Within DFT (r2SCAN), germanium replacing arsenic in As2BaCu6 (P4/mmm, no. 123) (doped with 12.5% germanium) is found to have an electronic density of states near the Fermi level (within about 0.4 eV) of 0.295 states/eV per atom.
Within DFT (PBEsol), fluorine replacing oxygen (next to 2 Ir) in pyrochlore iridate Y2Ir2O7 (sublattice concentration 1/28) is found to have an electronic density of states near the Fermi level (within about 0.4 eV) of 0.416 states/eV per atom.
Within DFT (r2SCAN), tantalum replacing vanadium (10-fold site) in NiV (Pnma, no. 62) (sublattice concentration 1/16) is found to have an electronic density of states near the Fermi level (within about 0.4 eV) of 0.952 states/eV per atom.
Within hybrid DFT (HSE06), bismuth replacing zirconium in OZr3 (P6322, no. 182) (sublattice concentration 1/18) is found to have an electronic density of states near the Fermi level (within about 0.4 eV) of 0.504 states/eV per atom.
Ir4LaMo11 (P1, no. 1) (middle pair) was studied in DFT (PBEsol) (remark: doubtful: the cells may differ in a second way, such as a distortion that only some of them made, so their differences needn't come from the stated change), where its electronic density of states near the Fermi level (within about 0.4 eV) equals 1.007 states/eV per atom and its E_int of the pair (< 0 for attraction) equals -1.281 eV.
A neutral vacancy on the bismuth sublattice (site 1 of 2) in Bi2NaO6Ru (R3, no. 146) (cell size N_atoms = 30) was studied in DFT (PBEsol), where its electronic density of states near the Fermi level (within about 0.4 eV) equals 0.499 states/eV per atom.
A neutral Sc-on-Ni antisite in Sc4Ru2NiGa (R-3m) (32-atom cell) was studied in hybrid DFT (HSE06), where its electronic density of states near the Fermi level (within about 0.4 eV) equals 0.403 states/eV per atom.
Within SCAN+rVV10, indium replacing gallium in Ga2La5 (C2/c, no. 15) (sublattice concentration 1/8) (remark: doubtful: the cells may differ in a second way, such as a distortion that only some of them made, so their differences needn't come from the stated change) is found to have an electronic density of states near the Fermi level (within about 0.4 eV) of 1.064 states/eV per atom.